reduced-density amorphous InGaZnO₄ (ρ = 5.53 g cm⁻³), O atom (bonded to 1 Ga and 3 Zn; 3.06 Å from the defect) at interstitial H (charge +1; as a hydroxyl; nearest metals In at 2.5 Å, Zn at 2.6 Å, Zn at 2.8 Å, Ga at 2.9 Å and Zn at 3.2 Å) by LAK on r2SCAN geometries (remark: such values missed their lab check; a learned potential made the glass) -> quadrupole coupling C_Q of ¹⁷O -2.72 MHz
amorphous In-Ga-Zn oxide (In:Ga:Zn = 1:1:4), O atom (bonded to 2 In and 2 Zn; 2.73 Å from the defect) at interstitial H (charge -1; as H on metal; nearest metals Zn at 1.6 Å, Zn at 2.0 Å, Zn at 2.5 Å, Zn at 2.7 Å and Zn at 3.1 Å) by r²SCAN (remark: not checked against measurements; a learned potential made the glass; usually not the lowest form at this charge; without the cell's charged background, about 0.2 eV higher per unit of positive charge; with the core hole its sign may differ) -> initial-state O 1s binding-energy shift (relative to its element's mean in the defect-free film) 0.40 eV, initial-state O 1s binding-energy shift (relative to the same atom without the defect) -0.38 eV
AlEt3 adsorbed on bare Ni(111), coverage 1.20 per nm², reacted: split into AlC4H10 (on Ni) and C2H5 (on Ni), 1 Al-C bond opened by r2SCAN+rVV10 (remark: this method missed its lab check; counts from the monomer, though the vapour can be largely dimers; other products may be lower) -> reactive adsorption energy from the gas (negative if exothermic) -2.40 eV
the reaction MoO2(NH)Br2* → MoO2(NH)Br* + Br* on Mo/N-terminated β-Mo2N(001) by harmonic transition-state theory on RPBE//rev-vdW-DF2 (remark: the program warned about an electronic state) -> log10 of the backward rate constant in s⁻¹ (300 °C, per site at unit coverages) 3.8